DFT results

rev-vdW-DF2//r2SCAN+rVV10 run on α-cristobalite SiO2(101) with single silanols (one OH per surface Si) at 4.9 per nm², reaction O-Co(iPr-amd)* + H2S → O-Co(SH)* + HiPr-amd (co-reactant's ligand exchange; following O-H* + Co(iPr-amd)2 → O-Co(iPr-amd)* + HiPr-amd; the grafted Co is bonded to one O and one OH of the surface; iPr-amd = N,N'-diisopropylacetamidinato), slab model with a 1.63 nm² lateral cell (remark: r2SCAN+rVV10 missed its lab check on barriers; the reference surface isn't in its lowest form; the reference surface relaxed to a lower form) finished: energy barrier measured from the adsorbed state = 0.11 eV, saddle-point energy relative to the separated reactants = -0.35 eV, backward barrier from the adsorbed products = 0.60 eV, overall activation energy, largest rise from any state to a later one, with desorption included = 1.18 eV
r2SCAN+rVV10 run on (2×1) Si(100) with F on every dimer atom, one each, etch step (*O)2(*SiF)SiF + F(g) → (*O)2SiF2 + *SiF• (F• breaking the Si-Si dimer bond; O inserted in two of its back bonds), periodic surface cell, 1.18 nm² in area (remark: this method missed its lab check on barriers; no saddle was found; semilocal DFT tends to lower or remove radicals' barriers) finished: activation barrier from the start of the path = 0.00 eV